| compound | system | method | remark | harmonic frequency ω [1/cm] |
|---|---|---|---|---|
| hydroxylated α-cristobalite SiO₂(101) (single silanols, 4.9 OH/nm²) | band of the Si-O stretch of OH bonded to Si (mixed with the bend of OH bonded to Si; motion of the slab's own bonds; the higher in wavenumber of 2 such; one mode per cell) at the reacting site before the step Zr-O-H* + Hf(NMe2)4 → Zr-O-Hf(NMe2)3* + HNMe2 (earlier: ZrCl4 binds at O-H and loses Cl as HCl, then H2O replaces the grafted group's Cl with OH, releasing HCl (three times)), 1.6 nm² supercell | rev-vdW-DF2 | such values missed their lab check in r2SCAN+rVV10 | 986 |